{"compound": "bare (110)-oriented tungsten surface", "system": "surface W atom (bonded to 14 W; 2.2 Å below the surface's top heavy atom; one of 16 alike)", "method": "r2SCAN+rVV10", "shortest W–W bond length [Å]": 2.68, "length of the longest tungsten–tungsten bond [Å]": 3.17}